zirconium molybdenum manganese germanide Zr2MoMnGe2 (No. 115), (111) surface plane; DFT-r2SCAN; work function: 4.3 eV
AlNb2N3 (P63/mmc), (10-12) surface; DFT-r2SCAN; work function: 4.8 eV
cobalt palladium telluride Co2PdTe6 (No. 162), (0001) surface plane, nonmagnetic calculation; r²SCAN+rVV10; work function: 5.0 eV
Fe-Ni-Al compound Fe4Ni5Al10 (No. 87), (110) surface plane; DFT-r2SCAN; work function: 4.3 eV
(110)-oriented triiron aluminide surface (No. 123); DFT-r2SCAN; work function: 4.8 eV
(20-1)-oriented tungsten digermanide surface (No. 12); DFT-r2SCAN; work function: 4.3 eV
zirconium titanium carbide Zr2TiC3 (No. 12), (10-1) surface plane; DFT-r2SCAN; work function: 4.2 eV
Rh-Pd-Al compound RhPdAl2 (No. 51), (112) surface plane; DFT-r2SCAN; work function: 4.9 eV